{"compound": "gaseous SiBr(OMe)", "system": "name: bromo(methoxo)silicon", "method": "ωB97M-V without VV10//ωB97X-D3(BJ)", "dipole moment [D]": 1.86}
{"compound": "gaseous SbH2(tBu)", "system": "name: (tert-butyl)dihydridoantimony", "method": "ωB97M-V without VV10//ωB97X-D3(BJ)", "dipole moment [D]": 0.95}
{"compound": "titanium–thallium neutral-atom pair in isolation", "system": "lowest electronic state found, positive if the Tl end is positive", "method": "scalar-relativistic r²SCAN", "dipole moment (2.2 Å apart) [D]": -2.17, "dipole moment (2.4 Å apart) [D]": -2.46}
{"compound": "gaseous IrCp(SMe2)", "system": "name: (cyclopentadienyl)(dimethyl sulfide)iridium", "method": "ωB97M-V without VV10//ωB97X-D3(BJ)", "remark": "a ground state's spin is unsure", "dipole moment [D]": 2.53}